{"formula": "Fe₁₇V₂O₄(PO₄)₁₁", "sg": "P1", "xc": "r2SCAN+U", "remark": "the magnetic order is undecided", "energy gain of the FM state over the most stable alternative spin configuration [meV per magnetic atom]": -11.4}
{"formula": "Cu₂Ti₅O₁₂", "sg": "P2₁/c", "xc": "r2SCAN+U+rVV10", "energy gain of the FM state over the most stable alternative spin configuration [meV per magnetic atom]": -23}
{"formula": "Zr4Mn3Fe3Co2", "sg": "P-6m2", "xc": "r²SCAN", "energy gain of the FM state over the most stable alternative spin configuration [meV per magnetic atom]": 30}
{"formula": "CdCoS₂", "sg": "Pna2₁", "xc": "r2SCAN+rVV10", "energy gain of the FM state over the most stable alternative spin configuration [meV per magnetic atom]": -111}
{"formula": "PdSbO4", "sg": "Cmmm", "xc": "r²SCAN", "energy gain of the FM state over the most stable alternative spin configuration [meV per magnetic atom]": -17}
{"formula": "Nb₂Co₃Ge", "sg": "P6₃/mmc", "xc": "r²SCAN", "energy gain of the FM state over the most stable alternative spin configuration [meV per magnetic atom]": 44}
{"formula": "MnCoPtAl", "sg": "P4/nmm", "xc": "r²SCAN", "energy gain of the FM state over the most stable alternative spin configuration [meV per magnetic atom]": 62}
{"formula": "MnSiTe₃", "sg": "P3̄1m", "xc": "r²SCAN", "energy gain of the FM state over the most stable alternative spin configuration [meV per magnetic atom]": 26}
{"formula": "SrLaAlVO₆", "sg": "I4̄m2", "xc": "r2SCAN+U", "energy gain of the FM state over the most stable alternative spin configuration [meV per magnetic atom]": -9}
{"formula": "CdNi₂O₄", "sg": "I4₁/amd", "xc": "HSE06", "remark": "the magnetic order is undecided", "energy gain of the FM state over the most stable alternative spin configuration [meV per magnetic atom]": -1}
{"formula": "SrVSi₂O₆", "sg": "C2/c", "xc": "r2SCAN+U", "energy gain of the FM state over the most stable alternative spin configuration [meV per magnetic atom]": -38}
{"formula": "Fe₂Pt", "sg": "I4/mmm", "xc": "r²SCAN", "energy gain of the FM state over the most stable alternative spin configuration [meV per magnetic atom]": 14}
{"formula": "Gd₃Ir₂Te", "sg": "Pmn2₁", "xc": "r2SCAN+rVV10", "remark": "the magnetic order is undecided", "energy gain of the FM state over the most stable alternative spin configuration [meV per magnetic atom]": 0.0}
{"formula": "GdAg₇Mn₇InF₄₈", "sg": "P1", "xc": "r2SCAN+U", "remark": "the magnetic order is undecided", "energy gain of the FM state over the most stable alternative spin configuration [meV per magnetic atom]": -14}
{"formula": "Dy5Mo(BO3)6", "sg": "P-1", "xc": "r²SCAN", "remark": "4f moments left out; the magnetic order is undecided", "energy gain of the FM state over the most stable alternative spin configuration [meV per magnetic atom]": 0.0}
{"formula": "PbBi25MnThSe18S3", "sg": "P1", "xc": "r2SCAN+rVV10", "remark": "the magnetic order is undecided", "energy gain of the FM state over the most stable alternative spin configuration [meV per magnetic atom]": 0.0}